[r2SCAN+rVV10] AgK [Pm-3m, no. 221]: net magnetic moment = 0.00 μB per atom
[r²SCAN] (100) GdO4Ta surface [P2_1/c, no. 14] (remark: about 1.4 eV more on a face of like energy): semilocal electron affinity = 1.71 eV, semilocal ionisation energy = 5.82 eV